DFT results

With r2SCAN+rVV10 shifted to the HSE06 gap, we obtain for C$_{9}$H$_{6}$S$_{2}$ in P$\bar{1}$, triclinic a n(589 nm) at 21° from the a axis of 1.71, a refractive index n at 42° from [010] (λ = 589 nm) of 2.17 and a principal refractive index at 589 nm (axis inclined 46° to c) of 3.12.
Calculations on Ba$_{4}$GdSbO$_{8}$ in Cmmm, orthorhombic with r2SCAN shifted to the HSE06 gap yield an a-axis refractive index at 589 nm of 1.94, a refractive index for 589 nm light polarised parallel to the b-axis of 1.98 and a c-axis refractive index at 589 nm of 1.94.
Calculations on HgGa$_{2}$Cl$_{8}$ (mercury gallium chloride) in C2/m, monoclinic with r2SCAN+rVV10 shifted to the HSE06 gap yield a refractive index for 589 nm light polarised parallel to the b-axis of 1.79, a principal refractive index at 589 nm (axis inclined 38° to c) of 1.85 and a n(589 nm) at 33° from the a axis of 1.88.
Calculations on NaReCl$_{6}$ (sodium rhenium chloride) in C2/m, monoclinic with r2SCAN+rVV10 shifted to the HSE06 gap yield a principal refractive index at 589 nm (axis inclined 17° to c) of 1.67, a refractive index n at 41° from [010] (λ = 589 nm) of 2.00 and a n(589 nm) at 37° from the a axis of 2.39.
With r2SCAN+U+rVV10 shifted to the HSE06 gap, we obtain for Rb2CrSnCl6 in C2/m a n(589 nm) at 4° from the a axis of 1.93, a refractive index for 589 nm light polarised parallel to the b-axis of 1.96 and a refractive index (589 nm, nearly ⊥ ab plane) of 2.00.
Calculations on Na$_{2}$PuGeS$_{4}$ in P2/m, monoclinic with r2SCAN shifted to the HSE06 gap yield a refractive index n at 589 nm for polarisation normal to (100) of 2.43, a c-axis refractive index at 589 nm of 2.61 and a refractive index for 589 nm light polarised parallel to the b-axis of 2.71.
Calculations on BaMgBiF in P4/nmm with r2SCAN+rVV10 shifted to the HSE06 gap yield an index of refraction at 589 nm for light polarized perpendicular to the c-axis of 3.38 and a c-axis refractive index at 589 nm of 3.08.
With r2SCAN shifted to the HSE06 gap, we obtain for NdYCu$_{2}$O$_{4}$ (neodymium yttrium copper oxide) in P$\bar{3}$m1, trigonal an index of refraction at 589 nm for light polarized perpendicular to the c-axis of 2.20 and a c-axis refractive index at 589 nm of 2.03.